Calculations on Ni4Sn3Sb (No. 15) with optPBE-vdW (remark: doubtful: it includes the strain energy of another functional's geometry) yield a formation energy of -0.2 eV per atom.

Calculations on C16H22Br6F2As2Sn (P-1) with HSE06+D3(BJ) yield a formation energy of -0.3 eV per atom.